Hf diffusion in bulk hcp Ru by PBEsol (remark: the same calculation in r2SCAN missed its lab check) → Q (formation + migration) 5.12 eV